First-principles data

formula  symmetry  theory  result
Au3Ge  I4/mmm  r2SCAN meta-GGA  formation energy from the elements 0.1 eV per atom
Al2Si2O7(11-1) surface  C2/c  r2SCAN meta-GGA  γ_surf 1.1 J/m^2